DFT results

Ge2 Si4 Ta1 Ti2 (C222, No. 21) by revTPSS => density of states within about 0.2 eV of the Fermi level 0.293 states/eV per atom
Al1 Bi1 Br1 S4 Sb1 (Cm, No. 8), -1.6% biaxial strain in the (001) plane by r²SCAN+D3(BJ) => lattice constant a 11.86 Å, lattice constant b 3.667 Å, lattice constant c 9.543 Å, density 5.075 g/cm³, mean distance to the nearest neighbour 2.539 Å, shortest distance from Al to its first shell of neighbours 2.388 Å
YScZnAg (F-43m) by PET-OMat-S (machine-learned potential) => bulk modulus 68 GPa
N4 Nb1 V1 Zr2 (P3m1, No. 156) by PBEsol+DMFT => calculated band gap 0.00 eV